Calculated properties

Li2TiN2 (space group P-3m1), (11-20) surface, 4.6 Å film | DFT-LDA | EA 3.26 eV
(010)-oriented wolframite-type ScNbO4 surface, film 5.7 angstroms in thickness | r2SCAN+D3(BJ)-ATM | EA 3.73 eV
(110)-oriented L-Mg2NF surface, film 4.4 angstroms in thickness | HSE06 hybrid DFT | EA 3.73 eV
cesium iron gallium fluoride (CsFeGaF6) (space group P312), (11-20) surface plane, film 5.4 angstroms in thickness | r2SCAN meta-GGA | EA 2.11 eV
K2ZnF4 (space group I4/mmm), (100) surface, 10.2 Å film | r2SCAN+D3(BJ) | EA 1.10 eV
(001)-oriented Ca2GeS4 surface (space group Fddd), film 3.8 angstroms in thickness | DFT (PBEsol) | EA 3.71 eV
nickel bismuth fluoride (NiBi2F8), neutral vacancy on the Bi sublattice in a sheet, 33-atom supercell | r2SCAN+rVV10 (remark: doubtful) | EA 7.96 eV
chromium aluminum selenide (CrAlSe3) (space group P21/m), two-dimensional (2D) nanosheet, 1 ML | DFT-LDA | EA 5.04 eV
NaHgPS4 (space group I-4), (100) surface, 12.7 Å film | DFT (PBEsol) (remark: doubtful: the cells may differ in a second way, such as a distortion that only some of them made, so their differences needn't come from the stated change) | EA 3.35 eV
cadmium tin oxide (CdSnO2) (space group P21/m), (110) surface plane, film 8.3 angstroms in thickness | r2SCAN+D3(BJ)-ATM | EA 3.45 eV
scandium copper tin sulfide (ScCuSnS3) (space group Cmc21), (110) surface plane, film 10.8 angstroms in thickness | r2SCAN+SOC | EA 3.68 eV
(11-20)-oriented Y2SSeH2 surface (space group P-3m1), film 9.4 angstroms in thickness | DFT (PBEsol) | EA 2.97 eV
Tl2HgSnTe4 (space group I-42m), (100) surface, 4.2 Å film | r2SCAN meta-GGA | EA 4.45 eV
barium calcium cadmium antimonide (BaCaCdSb2) (space group Cmc21), (100) surface plane, film 4.7 angstroms in thickness | r2SCAN+D3(BJ)-ATM | EA 2.93 eV
hafnium molybdenum oxide (HfMo2O8), neutral vacancy on the O sublattice (2-fold site) in a sheet, 33-atom supercell | DFT (PBEsol) (remark: doubtful: the cell isn't fully relaxed) | EA 5.28 eV
(110)-oriented Al2GeTe surface (space group I-42d), film 19.0 angstroms in thickness | r2SCAN meta-GGA | EA 4.20 eV